Simulation summary

## protolytic elimination of C2H6 from Al(C2H5)2I + HI to form Al(C2H5)I2 in the gas phase
ωB97M-V//ωB97X-D3(BJ) results
Eckart tunneling coefficient of the highest-lying transition state at 100 °C: 1.2
Eckart tunneling coefficient of the highest-lying transition state at 200 °C: 1.1
Eckart tunneling coefficient of the highest-lying transition state at 300 °C: 1.1
Eckart tunneling coefficient of the highest-lying transition state at 400 °C: 1.1

## Ir(111) (clean surface), ordered monolayer of the sulfonic acid C4H10O3S (R-SO3H → RSO3* + ½ H2, R = butyl), coverage 4.49 molecules nm⁻², 2 per surface cell
BEEF-vdW on rev-vdW-DF2 geometries results
remark: not checked against measurements; a thicker slab probably binds a little more strongly
per-molecule reaction energy ΔE_r (from the uncoated surface and gaseous reactant, ΔE_r < 0 favorable): -0.73 eV